* monoclinic Ni6AuZn5 (P2/m), neutral Zn vacancy (next to 8 Ni and 4 Zn), 24-atom simulation cell: rMS-RPBEl density of states within about 0.4 eV of the Fermi energy 0.638 states/eV per atom
* hexagonal SnMoTe4 (P-6m2), neutral Te vacancy (next to 3 Mo), 24-atom simulation cell: rVV10 density of states within about 0.4 eV of the Fermi energy 0.616 states/eV per atom
* La2Y3GaSe4 (Cm): N12 density of states within about 0.4 eV of the Fermi energy 0.468 states/eV per atom
* monoclinic CaAg6In6 (C2/m): N12 density of states within about 0.4 eV of the Fermi energy 0.343 states/eV per atom
* tetragonal NbNi14Zn (P4/mmm), Ru-for-Ni substitution (site 4 of 5), substituted fraction x = 1/28: DFT-r2SCAN density of states within about 0.4 eV of the Fermi energy 0.982 states/eV per atom, spin polarization near the Fermi level -65.96 %, M_tot per cell 15.42 μ_B, largest local spin magnetic moment μ_spin 0.983 μ_B
* trigonal Hf6GeAs2 (P31m), Zr-for-Hf substitution (12-fold site), substituted fraction x = 1/18: DFT-HSE06 density of states within about 0.4 eV of the Fermi energy 0.300 states/eV per atom
* AuCuIn (I4mm), Sn substituting for In, 11.1% Sn: DFT-PBEsol density of states within about 0.4 eV of the Fermi energy 0.301 states/eV per atom
* Y3Se (C2/m): BLYP density of states within about 0.4 eV of the Fermi energy 1.294 states/eV per atom
* trigonal HfTiGe (P31m), Ta-for-Hf substitution, substituted fraction x = 1/9: r2SCAN+SOC density of states within about 0.4 eV of the Fermi energy 0.511 states/eV per atom
* cubic Hf4Co7Ge6 (Im-3m), vanadium-for-Co substitution (6-fold site), dopant: V, 14.3%: AM05+SOC (remark: doubtful: the average over energy may be far from the value at the Fermi level itself, and can even change the other way) density of states within about 0.4 eV of the Fermi energy 0.758 states/eV per atom
* D019 WIr3, Lu-for-W substitution, substituted fraction x = 1/6: DFT-r2SCAN density of states within about 0.4 eV of the Fermi energy 0.448 states/eV per atom
* tetragonal Ag8Sn (I4/mmm): PBEsol+D3(BJ) (remark: doubtful) density of states within about 0.4 eV of the Fermi energy 0.266 states/eV per atom